Gd2Zn17 (R-3m)
functional: DFT (PBEsol)
density of states within about 0.4 eV of the Fermi level: 0.414 states/eV per atom
spin polarisation near the Fermi level: -37.25 %
largest spin moment on one atom: 6.963 μB

GeSi7C7Sn (P3m1), +1% uniaxial strain along [0001]
functional: r2SCAN meta-GGA
density of states within about 0.4 eV of the Fermi level: 0.130 states/eV per atom